wurtzite ZnO, Cu-N pair (CuZn–NO), charge -1, spin 1/2, about C3v symmetry, nucleus: Zn with 1 N at 1.92 Å and 3 O at 2.01 to 2.03 Å, 3.09 Å from the atom with the most spin, mean of 3 alike / r2SCAN on HSE06 geometries (remark: the isotropic part lacks core polarization) / isotropic ⁶⁷Zn hyperfine coupling a: -7.08 MHz / axial ⁶⁷Zn hyperfine coupling b (A∥ = a + 2b): -1.28 MHz
wurtzite AlN, Zn-Zn pair (ZnAl–ZnAl), charge +1, spin 3/2, about Cs symmetry, nucleus: Zn with 4 N at 1.93 to 2.17 Å, part of the defect, 2.17 Å from the atom with the most spin, mean of 2 alike / PBEsol on HSE06 geometries (remark: the isotropic part lacks core polarization) / isotropic ⁶⁷Zn hyperfine coupling a: -13.8 MHz / axial ⁶⁷Zn hyperfine coupling b (A∥ = a + 2b): -1.61 MHz
alpha-Al2O3 [R-3c, #167], Zn-Zn pair (ZnAl–ZnAl), charge -1, spin 1/2, about C1 symmetry, nucleus: Zn with 6 O at 1.92 to 2.16 Å, part of the defect, 2.08 Å from the atom with the most spin / PBEsol on HSE06 geometries (remark: HSE06, which gave the structure, may spread the hole too far; the isotropic part lacks core polarization) / isotropic ⁶⁷Zn hyperfine coupling a: -18.4 MHz / axial ⁶⁷Zn hyperfine coupling b (A∥ = a + 2b): 10.7 MHz
zinc-blende SiC, Zn substituting for Si (ZnSi), 3C polytype, charge +1, spin 3/2, about Td symmetry, nucleus: Zn with 4 C at 2.07 Å, part of the defect, 2.07 Å from the atom with the most spin / DD-PBE0 on HSE06 geometries (remark: the isotropic part lacks core polarization) / isotropic ⁶⁷Zn hyperfine coupling a: -40.4 MHz / axial ⁶⁷Zn hyperfine coupling b (A∥ = a + 2b): 0.00 MHz
InGaZnO4 [P2/m], Sn on Ga's site next to Zn on Ga's site, Ga and Zn ordered in rows, charge +1, spin 1/2, about C1 symmetry, nucleus: Zn with 4 O at 1.93 to 1.97 Å, 2.54 Å from the atom with the most spin / HSE06 (remark: the isotropic part lacks core polarization) / isotropic ⁶⁷Zn hyperfine coupling a: -17.1 MHz / axial ⁶⁷Zn hyperfine coupling b (A∥ = a + 2b): 2.15 MHz
diamond cubic Si [Fd-3m, #227], S-Zn pair (SSi–ZnSi), charge +1, spin 1/2, about Cs symmetry, nucleus: Zn with 3 Si at 2.34 to 2.41 Å and 1 S at 2.59 Å, part of the defect, 2.41 Å from the atom with the most spin / r2SCAN on HSE06 geometries (remark: probably depends on the cell's size; the isotropic part lacks core polarization) / isotropic ⁶⁷Zn hyperfine coupling a: -13.1 MHz / axial ⁶⁷Zn hyperfine coupling b (A∥ = a + 2b): 8.07 MHz
bixbyite In2O3, Al-Zn pair (AlIn–ZnIn), charge 0, spin 1/2, on the In site with 6 O at a mean 2.18 Å and the In site with 6 O at a mean 2.19 Å, about C1 symmetry, nucleus: Zn with 4 O at 2.01 to 2.14 Å, part of the defect, 2.65 Å from the atom with the most spin / r2SCAN on HSE06 geometries (remark: a lower, rearranged state exists; the isotropic part lacks core polarization) / isotropic ⁶⁷Zn hyperfine coupling a: -17.0 MHz / axial ⁶⁷Zn hyperfine coupling b (A∥ = a + 2b): 1.75 MHz
β-Ga2O3 [C2/m, #12], Al-Zn pair (AlGa–ZnGa), charge +1, spin 1, on the Ga site with 4 O at a mean 1.84 Å and the Ga site with 6 O at a mean 2.00 Å, about C1 symmetry, nucleus: Zn with 4 O at 1.85 to 2.02 Å, part of the defect, 2.02 Å from the atom with the most spin / r2SCAN on HSE06 geometries (remark: the isotropic part lacks core polarization) / isotropic ⁶⁷Zn hyperfine coupling a: -12.6 MHz / axial ⁶⁷Zn hyperfine coupling b (A∥ = a + 2b): 1.19 MHz